According to r2SCAN+rVV10, a gain peak (mostly the antisymmetric N-C stretch of CH3 bonded to N; the lower in wavenumber of 2 such) in the infrared difference spectrum (after less before, reacting groups only, field normal to the surface, 20 cm-1 line width) of the step Hf-O-H* + SiH(NMe2)3 → Hf-O-SiH(NMe2)2* + HNMe2 (earlier: HfCl4 binds at O-H and loses Cl as HCl, then H2O replaces the grafted group's Cl with OH, releasing HCl (three times)) on hydroxylated (101) face of α-cristobalite SiO$_{2}$ with 4.9 OH nm⁻² present as single silanols (1.6 nm² cell) (remark: such values missed their lab check in r2SCAN+rVV10; the product may have lower forms) has a vibrational frequency in the harmonic approximation of 1140 cm-1.